Calculated properties

compound; case; method; remark; result
TiN(100) (clean surface); "reaction [C4H10N]* + Mo(CO)6 → [C4H10N]Mo(CO)5* + CO at a full inhibitor layer of butylamine (bound by BuNH2 → C4H10N* + ½ H2; 5.6 per nm²), less one molecule per cell,, 1.78 nm² cell"; optB88-vdW//r2SCAN+rVV10; "not checked against measurements; from a constrained structure, not a true saddle"; "transition-state energy (relative to the separated reactants) 1.26 eV; activation barrier (from the adsorbed state) 1.73 eV"
hydroxylated m-ZrO2(-111) slab carrying 4.5 bridging OH per nm²; "tetrakis(dimethylamido)zirconium adsorbed on a full inhibitor layer of acetylacetone (enol) (bound by Hacac + OH* → C5H7O2* + H2O; 3.0 per nm²), 1.33 nm² cell"; rev-vdW-DF2//r2SCAN+rVV10; not checked against measurements; molecular adsorption energy (negative if bound) -0.55 eV
wz-CoO(0001) with 5.7 bridging OH nm⁻², as a model of the native oxide on cobalt; "reaction [C4H9O3P]H* + Ru(EtCp)2 → [C4H9O3P]Ru(EtCp)* + EtCpH (Ru(EtCp)2 = bis(ethylcyclopentadienyl)ruthenium) at a full inhibitor layer of butylphosphonic acid (bound by BuPO3H2 → PC4H10O3* + H*; 2.8 per nm²), 1.40 nm² cell"; r2SCAN+rVV10; an unconfirmed saddle; "reacting H-C distance at the transition state 1.39 Å; reacting Ru-O distance at the transition state 2.25 Å; reacting O-H distance at the transition state 1.22 Å; reacting Ru-C distance at the transition state (shortest of 5) 2.15 Å; reacting Ru-C distance at the transition state (longest of 5) 2.94 Å"
amorphous SiO2 with 4.1 OH per nm², carrying the product of O-H* + Mo(MeCp)(CO)2(NO) → O-Mo(CO)2(NO)* + MeCpH; reaction Mo(CO)2(NO)* + H2 → MoH(CO)2(NO)* + H* (with that H on an atom that held the fragment), 1.45 nm² cell, gas at 10 Pa; transition-state theory on ωB97M-V//r2SCAN+rVV10; "not checked against measurements; one patch of a glass that a learned potential made; the slab has a lower form; with estimated vibrations"; log10 of the rate constant of the reaction from the adsorbed state in s⁻¹ (250 °C) 4.1
a-HfO2 with a surface OH coverage of 6.7 per nm²; "reaction O-H* + Hf(NMe2)4 → O-Hf(NMe2)3* + HNMe2 (Hf(NMe2)4 = tetrakis(dimethylamido)hafnium) at a full inhibitor layer of 1-octanethiol (bound by OctSH + OH* → C8H17S* + H2O; 4.2 per nm²), less one molecule per cell,, 1.19 nm² cell, gas at 10 Pa"; transition-state theory on r2SCAN+rVV10; "not checked against measurements; an unconfirmed saddle; one patch of a glass that a learned potential made; with estimated vibrations"; "log10 of the prefactor of the reaction from the adsorbed state in s⁻¹ (250 °C) 9.9; log10 of the rate constant of the reaction from the adsorbed state in s⁻¹ (250 °C) -6.7"
bare Cu(111) surface; "reaction [C2H3O2]* + CoCp(CO)2 → [C2H3O2]Co(C5H5)(CO)* + CO (CoCp(CO)2 = dicarbonyl(cyclopentadienyl)cobalt) at a full inhibitor layer of acetic acid (bound by AcOH → C2H3O2* + ½ H2; 6.7 per nm²), less one molecule per cell,, 1.48 nm² cell"; rev-vdW-DF2//r2SCAN+rVV10; "not checked against measurements; its electronic state is in doubt"; "transition-state energy (relative to the separated reactants) 1.39 eV; activation barrier (from the adsorbed state) 1.93 eV"
Mo(110), with half a layer of O in threefold hollows (2×1); reaction MoCl5 → MoCl4* + Cl*, 1.12 nm² cell, gas at 10 Pa; transition-state theory on optB88-vdW//r2SCAN+rVV10; "r2SCAN+rVV10 missed its lab check on sticking probabilities; a higher saddle may lie on the way; an upper limit; includes a rearrangement of the surface; no saddle was found; the adsorbed molecule has a nearly broken bond"; "log10 of the net rate per site in s⁻¹, ignoring competing reactions (150 °C) 4.2; log10 of the net rate per site in s⁻¹, ignoring competing reactions (250 °C) 4.1; log10 of the net rate per site in s⁻¹, ignoring competing reactions (350 °C) 4.1; log10 of the net rate per site in s⁻¹, ignoring competing reactions (450 °C) 4.1"
bare Ru(0001) surface; "reaction Ru(tmm)(CO)3 → Ru(tmm)(CO)3* (between the inhibitors; Ru(tmm)(CO)3 = tricarbonyl(trimethylenemethane)ruthenium) at a full inhibitor layer of (dimethylamino)dimethyl(octyl)silane (bound by SiMe2(nOct)(NMe2) → SiC12H28N* + ½ H2; 1.9 per nm²), 1.57 nm² cell"; rev-vdW-DF2//r2SCAN+rVV10; "not checked against measurements; the top may be a constrained point on the way into the layer"; "transition-state energy (relative to the separated reactants) -0.16 eV; activation barrier (from the adsorbed state) 0.68 eV"
bare Co(0001); "reaction Ru(tmm)(CO)3 → Ru(tmm)(CO)3* (between the inhibitors; Ru(tmm)(CO)3 = tricarbonyl(trimethylenemethane)ruthenium) at a full inhibitor layer of trimethoxy(propyl)silane (bound by Si(nPr)(OMe)3 → SiC6H15O3* + ½ H2; 1.4 per nm²), 1.47 nm² cell"; r2SCAN+rVV10; "not checked against measurements; the top may be a constrained point on the way into the layer"; "transition-state energy (relative to the separated reactants) 0.00 eV; activation barrier (from the adsorbed state) 0.54 eV"
bare W(110) surface; "(cyclopentadienyl)tris(dimethylamido)hafnium adsorbed on a full inhibitor layer of (dimethylamino)dimethyl(octyl)silane (bound by SiMe2(nOct)(NMe2) → SiC11H26N* + CH3*; 1.3 per nm²), less one molecule per cell,, 1.48 nm² cell"; optB88-vdW//r2SCAN+rVV10; "not checked against measurements; the inhibitors move aside, over an unknown barrier"; molecular adsorption energy (negative if bound) -1.89 eV
θ-TaN(0001), with a full layer of NH in the places of the next N; reaction N-H* + SiMe3(NMe2) → N-SiMe3* + HNMe2 (SiMe3(NMe2) = (dimethylamino)trimethylsilane), 0.89 nm² cell; r2SCAN+rVV10; a structure isn't fully relaxed; length of the new Si-N bond in the product 1.73 Å
Si0.5Ge0.5(100), with OH on each dimer's Si and H on its Ge, on alternate sides of the row; "MoCl5 adsorbed on a full inhibitor layer of (dimethylamino)trimethylsilane (bound by SiMe3(NMe2) + H* → SiC3H9* + C2H7N; 3.3 per nm²), 1.22 nm² cell, gas at 10 Pa"; transition-state theory on HSE06-D3(BJ)//r2SCAN+rVV10; "not checked against measurements; its electronic state is in doubt; one random arrangement of the alloy; with estimated vibrations"; log10 of the equilibrium fractional coverage by the intact molecule, ignoring reactions (400 °C) -8.4